Simulation summary

NH2/H-terminated GaN(10-10) (one NH2 per surface Ga, one H per surface N), reaction N-GaMe2* + NH3 + NH3 → N-GaMe(NH2)* + CH4 + NH3 (co-reactant's ligand exchange; following N-H* + GaMe3 → N-GaMe2* + CH4; the grafted Ga is bonded to one N and one NH2 of the surface), 0.99 nm² surface cell by rev-vdW-DF2//r2SCAN+rVV10 (remark: r2SCAN+rVV10 missed its lab check on barriers; a higher saddle may lie on the way; a lower path may exist) -> E_a (from the adsorbed state) 2.24 eV, E(TS) − E(separated reactants) 1.38 eV, backward activation energy from the adsorbed product complex 2.12 eV
bare a-HfO2, etch step Br2(g) → Br (on 1 Hf and 1 O) + Br (on 1 Hf) (Br2 breaking its Br-Br bond), surface unit cell of 1.19 nm² by ωB97M-V//r2SCAN+rVV10 (remark: not checked against measurements; a lower path may exist; one patch of a glass that a learned potential made) -> transition-state energy relative to the initial state of the path -0.13 eV, energy of the TS referenced to the separated reactants -0.87 eV, barrier height for the reverse reaction 0.32 eV, overall energy barrier (largest energy rise from any state to any later state) 0.00 eV
a-SiO2 with 4.1 F atoms/nm², etch step (*O)3SiF + HF(g) + H2O(g) → (*O)2SiF2 + *OH + H2O(g) (HF breaking the Si-O back bond, with H2O as the proton's relay), at the Si atom initially bonded to one F (1.56 Å) and three O (1.61, 1.62, 1.64 Å), 1.64 Å bond cleaved, 1.45 nm² surface cell by HSE06-D3(BJ)//r2SCAN+rVV10 with a CCSD(T) cluster correction (remark: r2SCAN+rVV10 missed its lab check on barriers; one patch of a glass that a learned potential made; one site of one small amorphous model; the surface is metastable, as it has a lower form) -> energy barrier from the adsorbed reactants to the transition state 1.02 eV, ΔE‡ measured from the separated reactants 0.15 eV, backward barrier from the surface-bound products 1.87 eV
β-Si3N4(0001) with respective NH2 and NH surface densities of 6.0 and 6.0 nm⁻², reaction N-H* + SiMe(OMe)3 → N-SiMe(OMe)2* + MeOH (first ligand exchange), 1.50 nm² surface cell by HSE06-D3(BJ)//r2SCAN+rVV10 with a ωB97M-V cluster correction (remark: r2SCAN+rVV10 missed its lab check on barriers; a higher saddle may lie on the way) -> E_a (from the adsorbed state) 1.23 eV, E(TS) − E(separated reactants) 0.54 eV, backward activation energy from the adsorbed product complex 0.81 eV, overall barrier E_b (biggest climb from any state to a downstream state, up to and including desorption) 1.23 eV
otherwise clean AlAs(110) surface, reaction CH3* + H* → CH4(g) (recombinative desorption) at two bonded surface atoms (Al-CH3 and As-H), 1.36 nm² surface cell by rev-vdW-DF2//r2SCAN+rVV10 (remark: r2SCAN+rVV10 missed its lab check on barriers; a higher saddle may lie on the way) -> E_a 1.28 eV, backward activation energy from the adsorbed product complex 1.46 eV
H-terminated Ge(100)-(2×1) (one H per dimer atom), etch step (*Ge)2Ge(OH)2 + H2O(g) → (*Ge)Ge(OH)3 + *GeH (H2O breaking the Ge-Ge back bond; once the site has reacted with 1 H2O), 1.28 nm² supercell by rev-vdW-DF2//r2SCAN+rVV10 (remark: r2SCAN+rVV10 missed its lab check on barriers) -> energy barrier from the adsorbed reactants to the transition state 1.57 eV, ΔE‡ measured from the separated reactants 1.09 eV, backward barrier 0.80 eV
Si(100)-(2×1), with one OH and one H on each dimer, and every OH on the same side of the row, reaction O-H* + O-GaMe2* → (O)2GaMe* + CH4 (later ligand exchange; following O-H* + GaMe3 → O-GaMe2* + CH4; the grafted Ga is bonded to one O and one OH of the surface), 1.18 nm² cell by r2SCAN+rVV10 (remark: this method missed its lab check on barriers) -> E_a 1.07 eV, backward activation energy from the adsorbed product complex 1.39 eV
Pt(111) clean surface, reaction OMe* + H* → MeOH (ligand's removal by adsorbed hydrogen; following MeOH → OMe* + H*), surface cell area 1.07 nm² by RPBE//r2SCAN+rVV10 (remark: not checked against measurements; its electronic state is in doubt) -> E_a 0.23 eV, backward barrier from the adsorbed products 0.92 eV, max(E_j − E_i) over all states i and later states j of the reaction path, including the desorbed state 0.23 eV
chlorinated α-Al2O3(0001), with 5.1 terminal Cl and 5.1 bridging OH per nm², reaction O-H* + Ta(NMe2)5 → O-Ta(NMe2)4* + HNMe2 (first ligand exchange), 1.37 nm² cell by HSE06-D3(BJ)//r2SCAN+rVV10 (remark: r2SCAN+rVV10 missed its lab check on barriers; a higher saddle may lie on the way) -> reaction barrier starting from an intermediate, E_act 4.09 eV, apparent barrier referenced to separated reactants 1.35 eV, ΔE‡_rev (referenced to an intermediate) 3.18 eV
diamond(111), with one H on each top C atom, reaction C-H* + ZnEt2 → C-ZnEt* + C2H6 (ligand exchange on a hydrogen-ended surface), 0.88 nm² cell by ωB97M-V//r2SCAN+rVV10 (remark: not checked against measurements) -> activation barrier from the adsorbed state 2.94 eV, apparent barrier referenced to separated reactants 2.38 eV, backward barrier from the adsorbed products 2.89 eV, max(E_j − E_i) over all states i and later states j of the reaction path, including the desorbed state 2.94 eV
fluorinated bixbyite In2O3(111), with 3.4 F per nm², ligand transfer F* + HCl → Cl* + HF, which hands Cl to a top In atom (originally bonded to 3 O and 3 F), 1.78 nm² cell by RPBE//r2SCAN+rVV10 (remark: r2SCAN+rVV10 missed its lab check on barriers; a barrierless path may exist; the reagent may bind far more strongly at the surface's O) -> intrinsic activation energy (relative to the adsorbed reactant) 0.57 eV, largest cumulative energy rise from any state to a later one on the reaction and desorption pathway 0.67 eV
otherwise hydrogen-covered germanium (001)-(2×1) surface, reaction SiH3Cl(g) → SiH3* + Cl* (dissociative adsorption; SiH3 goes to the Ge atom and Cl to the Sn atom) at the two atoms of one dimer (bare Ge and bare Sn), surface cell area 2.56 nm² by r2SCAN+rVV10 (remark: this method missed its lab check on barriers; a lower path may exist) -> activation barrier from the adsorbed state 0.65 eV, apparent barrier referenced to separated reactants 0.16 eV, reverse activation barrier E_a(rev) 1.64 eV, overall activation energy, largest rise from any state to a later one 0.65 eV